First-principles data

We ran PBE on FeNiB$_2$ [No. 38] (+2.4% equibiaxial strain in (001), other strain components zero) and found that its mean NN distance is 1.979 Å, its distance from iron to the closest atom in its first coordination shell is 2.125 Å and its longest center-to-vertex distance in the Fe coordination polyhedron is 2.205 Å.

We ran PBEsol on PdHf$_2$ [No. 225] (same cell size and shape as PdAl$_2$) and found that its DOS within ~0.2 eV of E$_F$ is 1.125 states/eV per atom and its mean magnitude of the group velocity on the Fermi surface is 4.158 10⁵ m/s.

We ran r2SCAN on ordered In$_{0.75}$Ga$_{0.25}$ [No. 65] and found that its theoretical band gap E$_g$ is 0.0 eV.

We ran PBE on MoRu$_2$IrO$_8$ [No. 35] and found that its DOS within ~0.4 eV of E$_F$ is 0.466 states/eV per atom.

When Pb$_2$ZrSnO$_6$ [No. 123] is calculated with PBE (remark: doubtful), the direction-averaged hole mass m$_h$ (harmonic mean) is 0.482 m₀.

We ran r²SCAN+D3(BJ) on Hf$_3$NbS$_8$ [No. 10] and found that its theoretical band gap E$_g$ is 0.0 eV.

When VFeBi [No. 216] is calculated with PBEsol (remark: without LO-TO splitting), the maximum zone-center phonon frequency (no LO-TO splitting) is 256 cm-1.

When Sc$_2$Ru$_3$Fe$_3$C$_2$ [No. 115] is calculated with r2SCAN, the DOS within ~0.2 eV of E$_F$ is 0.745 states/eV per atom, the near-E$_F$ spin polarization is -29.77 % and the max. atomic spin moment m$_s$ is 2.277 μ_B.

We ran revPBE on TaVO$_4$ [No. 65] and found that its ΔH$_f$ is -2.6 eV atom⁻¹.

We ran MACE-MPA-0 (machine-learned potential) on SrPbSi$_2$O$_6$ [No. 123] and found that its ΔH$_f$ is -2.4 eV atom⁻¹.

We ran SCAN on LuCuSn [No. 186] (under biaxial strain of +1.6% in the (10$\bar{1}$0) plane) and found that its DOS within ~0.2 eV of E$_F$ is 0.136 states/eV per atom.

When Al$_2$B$_3$Sb$_5$ [No. 160] is calculated with PET-OMat-S (machine-learned potential), the ΔH$_f$ is 0.3 eV atom⁻¹.

We ran PBE on CaSrHf2O6 [P4/mmm] and found that its theoretical direct band gap is 4.141 eV.

When ordered BaZr$_{0.5}$Hf$_{0.5}$O$_3$ [No. 123] is calculated with PBEsol, the ΔH$_f$ is -3.4 eV atom⁻¹.

When ordered Sc$_{0.25}$Al$_{0.75}$N [No. 221] is calculated with r2SCAN, the theoretical band gap E$_g$ is 2.6 eV.

When As$_2$Te [No. 129] is calculated with LDA, the DOS within ~0.2 eV of E$_F$ is 0.286 states/eV per atom.